Simulation summary

## Rb2Cu2TiS4 [P42/mcm], F on S's site
r2SCAN with HSE06 band edges results
remark: further charges may be stable
emission width at 300 K (hole capture at charge 0): 0.35 eV

## cubic HgCd$_3$Te$_4$ [P$\bar{4}$3m], $\mathrm{In_{Cd}}$ center
DD-RSH-CAM results
transition level above valence band (+1/0): 1.44 eV
transition level below conduction band (+1/0): 0.00 eV

## hexagonal yttrium oxide [P$\bar{3}$m1], $\mathrm{Va_{O}}$ center, position 1a, x/a = 0, y/b = 0, z/c = 0
r2SCAN with HSE06 band edges results
remark: further charges may be stable
zero phonon line (hole capture at charge 0): 3.77 eV
relaxation energy (hole capture at charge 0): 0.74 eV
mean phonon energy (hole capture at charge 0): 53 meV
lower bound on the Huang Rhys factor (hole capture at charge 0): 13.9
classical barrier to nonradiative capture (hole capture at charge 0): 3.11 eV
emission peak if radiative (hole capture at charge 0): 3.03 eV

## orthorhombic barium monogermanide [Cmcm], (110) surface, outermost layer Ba, subsurface Ge
r²SCAN results
outer atoms move out from slab middle (Ba): -0.04 Å

## Gd2CuO4 [Cmce], (311) surface, ending in half a plane of O over 2 O and Gd2O, from the bulk band edges
r²SCAN results
electron affinity: 4.92 eV

## zinc-blende gallium antimonide [F$\bar{4}$3m], $\mathrm{Ga_{Sb}}$–$\mathrm{Zn_{Ga}}$ pair
r²SCAN results
transition level above valence band (-1/-2): 0.44 eV

## antiperovskite Sc$_3$InC, (110) surface, outermost layer half a layer of Sc, subsurface ScInC
r²SCAN results
work function: 2.44 eV

## orthorhombic hafnium oxide [Pca2$_1$], $\mathrm{La_{Hf}}$–$\mathrm{La_{Hf}}$ pair
HSE06 results
remark: the host may rearrange around La_Hf–La_Hf(+2); the host may rearrange around La_Hf(+2)
binding energy (positive if they attract) (Fermi level at the host's own trapped hole's level): 0.25 eV